First-principles data

## CdCN$_2$ in R$\bar{3}$m, #166, -1% biaxial strain in the (0001) plane
r2SCAN+D3(BJ)-ATM results
theoretical band gap: 2.8 eV

## ordered RbKSe$_{0.25}$S$_{0.75}$ in Pm, #6
DFT-r2SCAN results
V/N: 33 Å³ per atom

## K$_2$PdClBr$_3$ in Amm2, #38
DFT-HSE06 results
ω$_{max}$(Γ) of the simulation cell: 300.6 cm⁻¹

## K$_3$Bi$_3$Te$_2$SSe$_3$ in Cm, #8
DFT-PBEsol results
lowest zone-center optical phonon frequency (negative if imaginary): 45.39 cm⁻¹

## YAlO$_2$S in P4mm, #99, on the lattice of BiAlO2S
DFT-r2SCAN results
lowest zone-center optical phonon frequency (negative if imaginary): 186.2 cm⁻¹

## YCd$_2$PO$_6$ in R$\bar{3}$, #148
r2SCAN+rVV10 results
V/N: 11 Å³ per atom

## BaLaNO in R3m, #160, +1.5% biaxial strain in the (10-10) plane, other dimensions held
DFT-PBEsol results
remark: without LO-TO splitting
highest optical phonon frequency at Γ: 431 cm⁻¹

## SrLa$_2$InN in P4/mmm, #123
DFT-r2SCAN results
lattice constant a: 5.136 Å
unit-cell parameter c: 5.253 Å
volumetric mass density: 5.923 g/cc
average nearest-neighbor distance: 2.792 Å
avg. distance from Sr to its 2 NNs: 2.626 Å